With DFT (r2SCAN), we obtain for manganese nickel arsenide (Mn2NiAs2) (P-4m2, tetragonal) a density of 6.68 g/cm³, an energy above competing phases of 22 meV/atom, a cohesive energy of 3.78 eV/atom and a states at Fermi level of 0.35 per eV per atom. With r2SCAN+rVV10, we obtain for NaFeSe2 (C2/c) a shear modulus of 6 GPa and a Young's modulus of 18 GPa.